Computed values

Compound & Theory & Result \\
\hline
P63/mcm Hf5Al3N(10-10) on Pna21 CdP2(100) & r2SCAN+rVV10 & closest atomic contact across the interface 2.36 Å; interfacial dipole 0.74 eV \\
I4/mmm Gd2BiO2(001) on I-42m Cu2HgSiTe4(001) & r2SCAN+rVV10 & closest atomic contact across the interface 3.18 Å; interfacial dipole -0.52 eV \\
tetragonal MoO$_{2}$(100) on rhombohedral CaGa$_{2}$As$_{2}$(10-14) & r2SCAN+rVV10 & closest atomic contact across the interface 1.97 Å; interfacial dipole 2.36 eV \\
orthorhombic PtSi(011) on monoclinic B$_{4}$C(010) & r2SCAN+rVV10 & closest atomic contact across the interface 1.88 Å \\